First-principles data

Compound  Case  Method  Remark  Potential energy referenced to the undisturbed surface and a distant projectile [eV]
fully OH-terminated Si(111) surface  one impact of a neutral 50 eV Ar atom, θi = 0°, b = 1.68 Å from O at +1.7 Å and 1.72 Å from Si at 0 Å relative to the top, T_slab = 0 K, at max force on the projectile  DFT (r2SCAN)  not checked against measurements; one trajectory, not a mean  26.69